First-principles data

## hexagonal BN, V_N-Be_B associate, at the measured lattice, charge -1, spin 1/2, about C2v symmetry, nucleus: Be with 2 N at 1.58 Å, part of the defect, 2.23 Å from the atom with the most spin
HSE06 hybrid DFT results
remark: the sign means little, as η is near 1
quadrupole coupling eQVzz/h of ⁹Be: 1.78 MHz
field-gradient asymmetry η: 0.93